C6H6N2O5 (space group P21/c), at 4 GPa
functional: HSE06+D3
lattice constant a: 6.093 Å
lattice constant b: 7.819 Å
lattice constant c: 14.52 Å
density: 1.917 g/cm³
mean distance to the nearest neighbour: 1.132 Å
shortest distance from N to its first shell of neighbours: 1.043 Å

parawollastonite-type cadmium metasilicate, -2% uniaxial strain along [010]
functional: DFT (r2SCAN)
electron effective mass: 0.39 electron masses

Hf5TiC2N4 (space group C2/m)
functional: LAK
theoretical band gap: 0.00 eV

Ni2RhAl4 (space group R-3m)
functional: DFT (PBEsol)
theoretical band gap: 0.00 eV

SnZnSe2 (tin zinc selenide) (space group P3m1)
functional: BEEF-vdW
electron effective mass: 0.15 electron masses

Ge2SnS3 (space group Pmmn)
functional: hybrid DFT (HSE06)
theoretical band gap: 1.20 eV

MgGeS3 (space group Pnma)
functional: evGW@r²SCAN
onset of strong absorption (10 per μm): 1.822 eV
reflectance at 589 nm: 38.65 %
refractive index at 589 nm: 4.002
extinction coefficient at 589 nm: 1.036
refractive index at 193 nm: 2.622
extinction coefficient at 193 nm: 1.982

KNiRhCl6 (space group P-31m)
functional: OFR2
magnetic moment: 0.22 μB per atom

In2Ge (space group Fm-3m)
functional: vdW-DF-cx
volume: 26.9 Å³ per atom

Ag2SnSiTe4 (space group P1)
functional: DFT (PBEsol)
volume: 29.9 Å³ per atom

SnSi6C3Ge4 (space group Cm), +1.5% uniaxial strain along [100]
functional: DFT (PBEsol)
theoretical band gap: 0.00 eV

Zr-Ti-Al-V compound Zr4Ti3Al5V4 (space group I4mm), on the lattice of Zr4Ti3Mn5V4
functional: DFT (PBEsol)
mean distance to the nearest neighbour: 2.592 Å
mean distance from the Al site to its first shell of neighbours: 2.781 Å

YScO3 (space group Pmn21)
functional: DFT (r2SCAN)
electron effective mass: 0.73 electron masses

Ba-Al compound Ba4Al (space group I4/m), on the lattice of Ba4Ga
functional: DFT (r2SCAN)
elastic constant C33: 30.56 GPa
elastic constant C44: 8.61 GPa
Poisson's ratio (Hill average): 0.261
longitudinal speed of sound in a polycrystal: 2.348 km/s
transverse speed of sound in a polycrystal: 1.336 km/s
elastic Debye temperature: 119.1 K

C6H6Te6 (space group P21/c)
functional: r²SCAN+D3(BJ)
formation energy: 0.30 eV per atom

C4H5IN2O (space group P-1)
functional: HSE06+D3
theoretical band gap: 4.67 eV

Sc-Fe-Co compound Sc2FeCo3 (space group R-3m), -0.8% biaxial strain in the (0001) plane
functional: DFT (LDA)
remark: doubtful
magnetocrystalline anisotropy (positive for an easy axis): -0.045 meV/atom
magnetocrystalline anisotropy per volume (positive for an easy axis): -0.581 MJ/m³
orbital moment of the most magnetic element: 0.042 μB
energy relative to the unstrained cell: 1.568 meV/atom
mean in-plane stress, positive in tension: -2.472 GPa

α-oxygen, -1% uniaxial strain along [010]
functional: BEEF-vdW
volume: 18.4 Å³ per atom

SrCuF4 (strontium copper fluoride) (space group I41/a)
functional: SOGGA
remark: doubtful: it includes the strain energy of another functional's geometry
formation energy: -2.62 eV per atom

C10H18Br2N4S2Sn (space group P-1), +2.4% uniaxial strain along [010]
functional: HISS
remark: doubtful: the cells may differ in a second way, such as a distortion that only some of them made, so their differences needn't come from the stated change
theoretical smallest direct gap: 5.019 eV
hole mass (harmonic mean over directions): 3.018 m_e

Ni-Cu-Al compound NiCu4Al2 (space group R-3m), +2.4% uniaxial strain along [11-20]
functional: EAM (force field)
energy relative to the unstrained cell: 0.959 meV/atom
uniaxial stress, positive in tension: 0.911 GPa

Cu2ZnGeS2Te2 (space group C2)
functional: hybrid DFT (HSE06)
volume: 22.8 Å³ per atom

SnGe4Se3Te2 (space group I4mm)
functional: LAK
remark: doubtful: it includes the strain energy of another functional's geometry
formation energy: -0.02 eV per atom

CsBe4As3 (cesium beryllium arsenide) (space group P4/mmm)
functional: CHGNet 0.3.0 (machine-learned potential)
volume: 18.7 Å³ per atom